First-principles data

DFT-r2SCAN gives KAsH₂ (space group Pmmn) a me* (DOS) of 0.62 mₑ, a CB effective density of states at 300 K of 1.2e+19 cm^-3, a spacing of the two lowest CBs of 0.00 eV, a mh of 0.72 mₑ, a valence-band density-of-states effective mass of 0.98 mₑ and a VB effective density of states at 300 K of 2.4e+19 cm^-3.

DFT-r2SCAN predicts that Rb₃TeO₄F (space group P4̄3m) has a me* (DOS) of 0.73 mₑ, a CB effective density of states at 300 K of 1.6e+19 cm^-3, a spacing of the two lowest CBs of 3.38 eV, a mh of 5.8 mₑ, a valence-band density-of-states effective mass of 26 mₑ and a VB effective density of states at 300 K of 3.3e+21 cm^-3.

DFT-r2SCAN predicts that PbInIO₆ (space group P312) has a me* (DOS) of 0.52 mₑ, a CB effective density of states at 300 K of 9.5e+18 cm^-3, a spacing of the two lowest CBs of 2.63 eV, a mh of 0.75 mₑ, a valence-band density-of-states effective mass of 1.1 mₑ and a VB effective density of states at 300 K of 3.1e+19 cm^-3.

DFT-r2SCAN gives AgSe₂O₅ (space group Pbcn) a me* (DOS) of 6.7 mₑ, a CB effective density of states at 300 K of 4.4e+20 cm^-3, an energy distance to the next-lowest conduction band with the same spin orientation of 0.00 eV, a mh of 2.7 mₑ, a valence-band density-of-states effective mass of 4.3 mₑ and a VB effective density of states at 300 K of 2.2e+20 cm^-3.

DFT-r2SCAN predicts that K₂Ge(IO₃)₆ (space group R3̄) has a me* (DOS) of 1.2 mₑ, a CB effective density of states at 300 K of 3.5e+19 cm^-3, a spacing of the two lowest CBs of 0.33 eV, a mh of 12 mₑ, a valence-band density-of-states effective mass of 19 mₑ and a VB effective density of states at 300 K of 2.1e+21 cm^-3.

r²SCAN+U predicts that MgFeCrO₄ (space group Imma) has a me* (DOS) of 3.4 mₑ, a CB effective density of states at 300 K of 1.6e+20 cm^-3, an energy distance to the next-lowest conduction band with the same spin orientation of 0.17 eV, an energy offset to the CBM of the other spin channel of 1.93 eV, a mh of 2.0 mₑ and a valence-band density-of-states effective mass of 1.2 mₑ.

r²SCAN+U gives ZrVO₄ (space group Cmmm) a me* (DOS) of 2.5 mₑ, a CB effective density of states at 300 K of 9.9e+19 cm^-3, an energy distance to the next-lowest conduction band with the same spin orientation of 0.00 eV, a mh of 2.2 mₑ, a valence-band density-of-states effective mass of 7.9 mₑ and a VB effective density of states at 300 K of 5.5e+20 cm^-3.

DFT-r2SCAN gives Nb3O7F (space group Cmmm) a me* (DOS) of 1.3 mₑ, a CB effective density of states at 300 K of 3.7e+19 cm^-3, a spacing of the two lowest CBs of 0.17 eV, a mh of 2.2 mₑ, a valence-band density-of-states effective mass of 3.9 mₑ and a VB effective density of states at 300 K of 2e+20 cm^-3.

r²SCAN+U predicts that ScV(PO₄)₂ (space group C2/m) has a me* (DOS) of 31 mₑ, a CB effective density of states at 300 K of 4.4e+21 cm^-3, an energy distance to the next-lowest conduction band with the same spin orientation of 1.26 eV, a mh of 16 mₑ, a valence-band density-of-states effective mass of 11 mₑ and a VB effective density of states at 300 K of 9.6e+20 cm^-3.

r²SCAN+U predicts that CuMg₁₄NiO₁₆ (space group Pmmm) has a me* (DOS) of 4.6 mₑ, a CB effective density of states at 300 K of 2.5e+20 cm^-3, an energy distance to the next-lowest conduction band with the same spin orientation of 2.79 eV, a mh of 3.1 mₑ, a valence-band density-of-states effective mass of 4.1 mₑ and a VB effective density of states at 300 K of 2e+20 cm^-3.

r²SCAN+rVV10 predicts that Ba2YUS6 (space group P21/c) has a me* (DOS) of 4.8 mₑ, a CB effective density of states at 300 K of 2.6e+20 cm^-3, an energy distance to the next-lowest conduction band with the same spin orientation of 0.00 eV, a valence-band density-of-states effective mass of 26 mₑ, a VB effective density of states at 300 K of 3.3e+21 cm^-3 and an energy offset ΔE to the next same-spin valence band of 0.00 eV.

DFT-r2SCAN gives MgPaUO₆ (space group P3̄1c) a me* (DOS) of 21 mₑ, a CB effective density of states at 300 K of 2.3e+21 cm^-3, an energy distance to the next-lowest conduction band with the same spin orientation of 0.00 eV, an energy offset to the CBM of the other spin channel of 0.01 eV, a valence-band density-of-states effective mass of 35 mₑ and a VB effective density of states at 300 K of 5.2e+21 cm^-3.

r²SCAN+rVV10 gives In₂VTe₄ (space group P3̄m1) a me* (DOS) of 0.81 mₑ, a CB effective density of states at 300 K of 1.8e+19 cm^-3, an energy distance to the next-lowest conduction band with the same spin orientation of 0.02 eV, a mh of 4.3 mₑ, a valence-band density-of-states effective mass of 10 mₑ and a VB effective density of states at 300 K of 8e+20 cm^-3.

DFT-r2SCAN gives ordered Mg₂Sn₀.₅Si₀.₅ (space group R3̄m) a me* (DOS) of 0.81 mₑ, a CB effective density of states at 300 K of 1.8e+19 cm^-3, a spacing of the two lowest CBs of 0.08 eV, a mh of 0.31 mₑ, a valence-band density-of-states effective mass of 0.85 mₑ and a VB effective density of states at 300 K of 2e+19 cm^-3.

r²SCAN+U+rVV10 predicts that KFeCl₄ (space group Pnna) has a me* (DOS) of 32 mₑ, a CB effective density of states at 300 K of 4.4e+21 cm^-3, an energy distance to the next-lowest conduction band with the same spin orientation of 0.00 eV, a mh of 13 mₑ, a valence-band density-of-states effective mass of 9.8 mₑ and a VB effective density of states at 300 K of 7.7e+20 cm^-3.

r²SCAN+rVV10 predicts that SrYAuTeSe₂ (space group Cmcm) has a me* (DOS) of 1.4 mₑ, a CB effective density of states at 300 K of 4e+19 cm^-3, a spacing of the two lowest CBs of 0.00 eV, a mh of 0.51 mₑ, a valence-band density-of-states effective mass of 1.0 mₑ and a VB effective density of states at 300 K of 2.5e+19 cm^-3.

DFT-r2SCAN gives La(SeH)₂Cl (space group P2₁/m) a me* (DOS) of 1.2 mₑ, a CB effective density of states at 300 K of 3.4e+19 cm^-3, a spacing of the two lowest CBs of 0.17 eV, a mh of 0.91 mₑ, a valence-band density-of-states effective mass of 1.0 mₑ and a VB effective density of states at 300 K of 2.6e+19 cm^-3.

r²SCAN+rVV10 predicts that Ba₃P₂O (space group Pbam) has a me* (DOS) of 1.7 mₑ, a CB effective density of states at 300 K of 5.5e+19 cm^-3, a spacing of the two lowest CBs of 0.03 eV, a mh of 0.66 mₑ, a valence-band density-of-states effective mass of 1.2 mₑ and a VB effective density of states at 300 K of 3.1e+19 cm^-3.

DFT-r2SCAN gives RbLi₂H₃ (space group I4/mmm) a me* (DOS) of 1.6 mₑ, a CB effective density of states at 300 K of 5.2e+19 cm^-3, a spacing of the two lowest CBs of 1.69 eV, a mh of 0.55 mₑ, a valence-band density-of-states effective mass of 0.80 mₑ and a VB effective density of states at 300 K of 1.8e+19 cm^-3.

r²SCAN+U predicts that Mn₃CrSn₂(PO₄)₆ (space group P1) has a me* (DOS) of 6.7 mₑ, a CB effective density of states at 300 K of 4.4e+20 cm^-3, an energy distance to the next-lowest conduction band with the same spin orientation of 1.21 eV, a mh of 20 mₑ, a valence-band density-of-states effective mass of 11 mₑ and a VB effective density of states at 300 K of 9.3e+20 cm^-3.

r²SCAN+U gives GdCrIrO₆ (space group P3̄1c) a me* (DOS) of 0.75 mₑ, a CB effective density of states at 300 K of 1.6e+19 cm^-3, an energy distance to the next-lowest conduction band with the same spin orientation of 0.26 eV, an energy offset to the CBM of the other spin channel of 3.19 eV, a mh of 1.9 mₑ and a valence-band density-of-states effective mass of 3.0 mₑ.

r²SCAN+rVV10 gives C13H9ClO4 (space group P21) a me* (DOS) of 2.7 mₑ, a CB effective density of states at 300 K of 1.1e+20 cm^-3, a spacing of the two lowest CBs of 0.00 eV, a mh of 3.6 mₑ, a valence-band density-of-states effective mass of 6.3 mₑ and a VB effective density of states at 300 K of 3.9e+20 cm^-3.

r²SCAN+rVV10 predicts that stannite Cu₂CdSnTe₄ has a me* (DOS) of 0.28 mₑ, a CB effective density of states at 300 K of 3.8e+18 cm^-3, a spacing of the two lowest CBs of 1.49 eV, a mh of 0.54 mₑ, a valence-band density-of-states effective mass of 1.3 mₑ and a VB effective density of states at 300 K of 3.6e+19 cm^-3.

DFT-r2SCAN gives ZnBeSe₂ (space group Cm) a me* (DOS) of 0.25 mₑ, a CB effective density of states at 300 K of 3.1e+18 cm^-3, a spacing of the two lowest CBs of 0.15 eV, a mh of 0.74 mₑ, a valence-band density-of-states effective mass of 0.94 mₑ and a VB effective density of states at 300 K of 2.3e+19 cm^-3.

DFT-r2SCAN gives Sc3IrO6 (space group R-3) a me* (DOS) of 8.6 mₑ, a CB effective density of states at 300 K of 6.4e+20 cm^-3, a spacing of the two lowest CBs of 0.00 eV, a mh of 3.8 mₑ, a valence-band density-of-states effective mass of 8.3 mₑ and a VB effective density of states at 300 K of 6e+20 cm^-3.

r²SCAN+rVV10 gives C₃₂H₂₈N₁₀O₄S₂ (space group P1̄) a me* (DOS) of 2.6 mₑ, a CB effective density of states at 300 K of 1e+20 cm^-3, a spacing of the two lowest CBs of 0.59 eV, a valence-band density-of-states effective mass of 20 mₑ, a VB effective density of states at 300 K of 2.2e+21 cm^-3 and an energy separation between the two highest valence bands of 0.00 eV.

r²SCAN+rVV10 predicts that C₁₈H₁₁F (space group P2₁) has a me* (DOS) of 8.4 mₑ, a CB effective density of states at 300 K of 6.1e+20 cm^-3, a spacing of the two lowest CBs of 0.00 eV, a mh of 7.1 mₑ, a valence-band density-of-states effective mass of 10 mₑ and a VB effective density of states at 300 K of 7.9e+20 cm^-3.

r²SCAN+rVV10 gives shcherbinaite (V₂O₅) a me* (DOS) of 3.1 mₑ, a CB effective density of states at 300 K of 1.4e+20 cm^-3, a spacing of the two lowest CBs of 0.00 eV, a mh of 2.6 mₑ, a valence-band density-of-states effective mass of 5.5 mₑ and a VB effective density of states at 300 K of 3.2e+20 cm^-3.

r²SCAN+U gives Cr₂P₄O₁₃ (space group P2₁/c) a me* (DOS) of 4.2 mₑ, a CB effective density of states at 300 K of 2.2e+20 cm^-3, an energy distance to the next-lowest conduction band with the same spin orientation of 0.00 eV, an energy offset to the CBM of the other spin channel of 0.94 eV, a mh of 11 mₑ and a valence-band density-of-states effective mass of 8.8 mₑ.

DFT-r2SCAN gives K2U3O8(TeO3)2 (space group P-1) a me* (DOS) of 24 mₑ, a CB effective density of states at 300 K of 2.9e+21 cm^-3, a spacing of the two lowest CBs of 0.00 eV, a mh of 4.2 mₑ, a valence-band density-of-states effective mass of 3.7 mₑ and a VB effective density of states at 300 K of 1.8e+20 cm^-3.

DFT-r2SCAN gives LiAcTeO5 (space group C2/c) a me* (DOS) of 0.58 mₑ, a CB effective density of states at 300 K of 1.1e+19 cm^-3, a spacing of the two lowest CBs of 1.51 eV, a mh of 3.9 mₑ, a valence-band density-of-states effective mass of 8.0 mₑ and a VB effective density of states at 300 K of 5.7e+20 cm^-3.

DFT-r2SCAN predicts that Na₂PrHoS₄ (space group P2/m) has a me* (DOS) of 0.91 mₑ, a CB effective density of states at 300 K of 2.2e+19 cm^-3, a spacing of the two lowest CBs of 0.07 eV, a mh of 1.3 mₑ, a valence-band density-of-states effective mass of 2.7 mₑ and a VB effective density of states at 300 K of 1.1e+20 cm^-3.